When an O vacancy with added H and F near the a-Al2O3/a-InGaZnO4 interface (depth in a-InGaZnO4 = 2.4 Å, relative to interface 1) is calculated with r²SCAN (remark: one site in one model; a nearby site is lower; a lower state of another sort isn't counted; a lower structure may be missing; not checked against measurements), the binding energy (positive if bound) relative to a free H atom and a free F atom (charge +2 before and after) is 8.99 eV, the binding energy (positive if bound) relative to a free H atom and a free F atom (Fermi level at the VBM of amorphous InGaZnO4) is 8.99 eV, the binding energy (positive if bound) relative to a free H atom and a free F atom (Fermi level at mid-gap of amorphous InGaZnO4) is 8.99 eV and the binding energy (positive if bound) relative to a free H atom and a free F atom (Fermi level at the CBM of amorphous InGaZnO4) is 8.99 eV.
When an O vacancy with added H and F near the interface of amorphous SiO2 on amorphous InGaZnO4 (model 2) (0.4 Å into the amorphous SiO2 from interface 1) is calculated with HSE06 (remark: one site in one model; includes a wider rearrangement of the stack; its depth differs with its charge; not checked against measurements), the binding energy (positive if bound) relative to a free H atom and a free F atom (charge +2 before and after) is 10.05 eV, the binding energy (positive if bound) relative to a free H atom and a free F atom (Fermi level at the VBM of amorphous InGaZnO4) is 10.05 eV, the binding energy (positive if bound) relative to a free H atom and a free F atom (Fermi level at mid-gap of amorphous InGaZnO4) is 10.05 eV and the binding energy (positive if bound) relative to a free H atom and a free F atom (Fermi level at the CBM of amorphous InGaZnO4) is 7.90 eV.